Simulation summary

compound  space group  system  theory  remark  surface energy [J/m²]
Tl₃NbS₄(100) surface  I4̄3m, No. 217  -  r²SCAN+rVV10  -  0.31
KInH4  Pnma  (001) surface  r2SCAN meta-GGA  -  0.13
ZrNi4Sb2  P42/mnm  (110) surface, no spin  DFT-LDA  -  1.39
HgAl₂Se₂(0001) surface  P6̄m2, No. 187  -  r²SCAN+rVV10  -  0.15
Ca₃Ga₂Te₂O₁₂(110) surface  I4₁/acd, No. 142  -  r2SCAN meta-GGA  perhaps lowered by a distortion  1.04
NaCa₁₁Mg₃₂Rh₁₆(001) surface  P4mm, No. 99  -  r2SCAN meta-GGA  -  0.93
Ra₃Sn₂Te₆(0001) surface  R3̄c, No. 167  -  r2SCAN meta-GGA  -  0.24
NaTi₂TaC₂O₂(011̄8) surface  R3̄m, No. 166  -  r2SCAN meta-GGA  -  1.28
RbNaAgSbSe₄(100) surface  I4̄, No. 82  -  r²SCAN+rVV10  -  0.29
TlZr₂AsSe₂(0001) surface  P3̄m1, No. 164  -  r²SCAN+rVV10  -  0.36
CsNO₂ (cesium nitrite)  P3₁21, No. 152  (011̄1) face  r2SCAN meta-GGA  -  0.18
Mg₃V₇C₈(110) surface  I4/m, No. 87  -  r2SCAN meta-GGA  -  1.77
Mg₃In₄Se₉(001) surface  C2, No. 5  -  r²SCAN+rVV10  -  0.62
MoC (molybdenum monocarbide)  I4₁md, No. 109  (103) face  DFT-LDA  -  3.85
FeOs(211) surface  Pm3̄m, No. 221  -  r2SCAN meta-GGA  -  3.07
Be₈Ge₈BiP₁₅(001) surface  P1, No. 1  -  r2SCAN meta-GGA  -  0.86